First-principles data

Pd5Se2Sn (I4/mmm, no. 139)
functional: HSE06+D3(BJ)
density of states within about 0.2 eV of the Fermi level: 0.329 states/eV per atom

Y6C2N (C2/m)
functional: r²SCAN+SOC
density of states within about 0.2 eV of the Fermi level: 0.693 states/eV per atom

Au3Sn2Sb, (110) film, about 13 Å thick (on the ordered crystal's own axes)
functional: MS-B86bl
remark: doubtful
density of states within about 0.2 eV of the Fermi level: 0.415 states/eV per atom

Zr2Ni2Sb, (100) film, about 10 Å thick (on the ordered crystal's own axes), with Au for the outermost Ni
functional: rMS-RPBEl
density of states within about 0.2 eV of the Fermi level: 0.600 states/eV per atom

Au6Hf2Ru (C2/m, no. 12), (001) facet, 12.4 Å film
functional: r²SCAN
density of states within about 0.2 eV of the Fermi level: 0.330 states/eV per atom

GeS5Sc5, (100) film, about 11 Å thick (on the ordered crystal's own axes), with In for the outermost Sc
functional: r²SCAN
density of states within about 0.2 eV of the Fermi level: 0.089 states/eV per atom

CHf4N3 (P4/mmm, no. 123)
functional: HSE
density of states within about 0.2 eV of the Fermi level: 0.226 states/eV per atom

GaHf2Zn2 (Cmmm, no. 65), (110) facet, 8.0 Å film
functional: SCAN+rVV10
density of states within about 0.2 eV of the Fermi level: 0.811 states/eV per atom

Ni3Ta2 (P4/nmm, no. 129), (100) facet, 6.3 Å film
functional: BLYP
density of states within about 0.2 eV of the Fermi level: 1.098 states/eV per atom

TiNiAl2, (001) film, about 12 Å thick (on the ordered crystal's own axes)
functional: HSE
density of states within about 0.2 eV of the Fermi level: 0.398 states/eV per atom

Al3Mn4, (001) film, about 10 Å thick ({100} on the underlying cubic axes), with In for the outermost Al
functional: GGA-PBEsol
density of states within about 0.2 eV of the Fermi level: 0.917 states/eV per atom
spin polarisation near the Fermi level: 4.56 %
largest spin moment on one atom: 0.710 μB

AlLa2Si (P21/m, no. 11), (100) facet, 11.7 Å film
functional: HSE
density of states within about 0.2 eV of the Fermi level: 0.919 states/eV per atom

AlTaTi, (10-10) film, about 8 Å thick
functional: r²SCAN
density of states within about 0.2 eV of the Fermi level: 0.819 states/eV per atom

NaO3 (Imm2, no. 44), (110) facet, 13.4 Å film
functional: TM
remark: doubtful: the cells may differ in a second way, such as a distortion that only some of them made, so their differences needn't come from the stated change
density of states within about 0.2 eV of the Fermi level: 0.287 states/eV per atom

Mg3Y3Ir2Au, (10-10) film, about 13 Å thick (on the ordered crystal's own axes)
functional: HSE12s
density of states within about 0.2 eV of the Fermi level: 0.546 states/eV per atom

RuGeSi (P4/nmm), (001) surface, 5.4 Å film
functional: r²SCAN+SOC
density of states within about 0.2 eV of the Fermi level: 0.504 states/eV per atom